[DFT (PBEsol)] polar Pca2₁ phase of Hf0.5Zr0.5O2 with 3.12 cat.% Zn and compensating vacancies on 1.56% of O sites, stress-free, one quasi-random Zr16Hf15ZnO63 cell, uniform polarization reversal through the tetragonal structure (remark: the same calculation in r2SCAN+rVV10 missed its lab check; real films switch at far lower fields): intrinsic E_c from the steepest slope of the path (forward) = 10.5 MV/cm, E_c,int from the path's maximum slope, backward direction = 9.9 MV/cm
[r2SCAN+rVV10] aluminum-doped wurtzite Ga0.75Sc0.25N (33.3% of cation sites), stress-free, one quasi-random Ga20Al16Sc12N48 cell, uniform polarization reversal through the layered hexagonal structure (remark: this method missed its lab check; real films switch at far lower fields): intrinsic E_c from the steepest slope of the path (forward) = 23.4 MV/cm, E_c,int from the path's maximum slope, backward direction = 22.9 MV/cm
[DFT (PBEsol)] indium-doped wurtzite Al0.75Sc0.25N (16.7% of cation sites), stress-free, one quasi-random Al28Sc12In8N48 cell, uniform polarization reversal through the layered hexagonal structure (remark: the same calculation in r2SCAN+rVV10 missed its lab check; real films switch at far lower fields): intrinsic E_c from the steepest slope of the path (forward) = 17.4 MV/cm, E_c,int from the path's maximum slope, backward direction = 18.1 MV/cm
[DFT (PBEsol)] boron-doped wurtzite AlN (8.33% of cation sites), (0001) film at +3% biaxial strain, one quasi-random Al44B4N48 cell, uniform polarization reversal through the layered hexagonal structure (remark: the same calculation in r2SCAN+rVV10 missed its lab check; real films switch at far lower fields): intrinsic E_c from the steepest slope of the path (forward) = 22.6 MV/cm, E_c,int from the path's maximum slope, backward direction = 22.8 MV/cm